Calculated properties

Within r2SCAN+rVV10//rev-vdW-DF2, splitting of Ru(CO)5* into co-products Ru(CO)4* and CO* on the (0001) face of ruthenium (remark: the same calculation in rev-vdW-DF2 missed its lab check; it probably has a faster way to split; a reactant or product has no intact minimum) is found to have a TS energy vs. gas-phase reactant of -5.23 eV. Within DD-PBE0 on HSE06 geometries, a substitutional B impurity at the Si site next to a H interstitial defect in α-quartz SiO2 (charge +1, spin 1/2, about C1 symmetry, nucleus: B with 4 O at 1.37 to 1.60 Å, part of the defect, 1.48 Å from the atom with the most spin) (remark: HSE06, which gave the structure, may spread the hole too far) is found to have an isotropic ¹¹B hyperfine coupling constant of -25.3 MHz, an axial part b of the boron-11 hyperfine tensor (where A∥ = a + 2b) of -2.66 MHz, a ¹¹B quadrupolar coupling constant CQ of -1.78 MHz and a net spin within the atom's Voronoi cell of -0.022 electrons. Within DD-RSH-CAM + a hydrogenic model with r2SCAN's band mass, an As interstitial defect in wurtzite InN (remark: an unsure finite-size correction; a lower state may be missing; this method missed its lab check) is found to have a (3+/2+) CTL above the VBM of 0.63 eV, a (3+/2+) CTL below the CBM of 0.05 eV, a (2+/1+) CTL above the VBM of 0.66 eV, a (2+/1+) CTL below the CBM of 0.02 eV, a (1+/0) CTL above the VBM of 0.68 eV and a (1+/0) CTL below the CBM of 0.00 eV. the aqueous cleavage of the P-O bond of PO(OH)2-OSi(OH)3 (a cluster model of phosphosilicate glass) by F⁻ (3 additional explicit water molecules, 1 M etchant, associative mechanism) was studied in ωB97M-V/SMD//B3LYP-D4 (remark: this method missed its lab check; the change with temperature is unreliable), where its Gibbs free energy barrier at 80 °C (largest rise from the reactants or any preceding minimum) equals 109.1 kJ mol⁻¹ and its decadic logarithm of the Eyring–Polanyi rate per bond in s⁻¹ at 80 °C with etchant at 1 mol dm⁻³ equals -3.3. Within r2SCAN+rVV10, a vacuum-separated HfO2 (101) slab containing 8 cation planes and constructed from the non-centrosymmetric orthorhombic structure (space group Pca2_1) (polarization along c, fluorine substituted for oxygen 2:1 on both surfaces, 1 O replaced per surface per 36 Å² cell) (remark: not checked against measurements; it may have no barrier to the lower form; only metastable) is found to have a cation sublattice layer spacing L1–L2 (L1 at the positive face of the polarization P) of 1.522 angstrom, a cation sublattice layer spacing L2–L3 (L1 at the positive face of the polarization P) of 1.919 angstrom, a cation sublattice layer spacing L3–L4 (L1 at the positive face of the polarization P) of 1.803 angstrom, a cation sublattice layer spacing L4–L5 (L1 at the positive face of the polarization P) of 1.858 angstrom, a cation sublattice layer spacing L5–L6 (L1 at the positive face of the polarization P) of 1.828 angstrom and a cation sublattice layer spacing L6–L7 (L1 at the positive face of the polarization P) of 1.924 angstrom. Pca2₁ HfO2 with 3.12% Mg on cation sites, compensated by vacancies on 1.56% of O sites ((001) film, biaxial strain ε = +1%, one quasi-random cation arrangement in a Hf31MgO63 cell) was studied in r2SCAN+rVV10 (remark: not checked against measurements), where its average clamped static dielectric constant equals 21.7, its ε⊥ (static, normal to the film plane, fixed strain) equals 22.3, its ⟨ε∞⟩ equals 4.65, its static relative permittivity εr along the long axis a at constant strain equals 19.1, its clamped static relative permittivity along b equals 23.5 and its low-frequency dielectric constant along [001], the polar axis, at constant strain equals 22.3. Within RPBE + defect scattering theory, N substituting for Mo in an off-center position in Mo (#229) is found to have a specific residual resistivity (dilute limit) of 7.88 μΩ cm per at.%. Within HSE06+rVV10 on r2SCAN+rVV10 geometries, an Au adatom on monolayer 1H-MoS2 (free-standing, one S vacancy in the upper face) under 2% biaxial tension (adsorption from the upper side, 80 sheet atoms per supercell) is found to have a highest occupied level relative to vacuum on the atom side of -5.55 eV and a lowest unoccupied level relative to vacuum on the atom side of -4.77 eV.